Computed values

nickel monoaluminide [Pm3̄m], step running along the [11̄1] direction on the (110) facet, obtained from the unreconstructed stepped (5 4 1̄) surface with single-layer steps and 10.5 Å terraces by LDA on rescaled PBEsol geometries (remark: the same calculation in r2SCAN+rVV10 missed its lab check) => ledge formation energy per edge repeat unit 712 meV, formation energy per unit length of step edge 144.9 meV/Å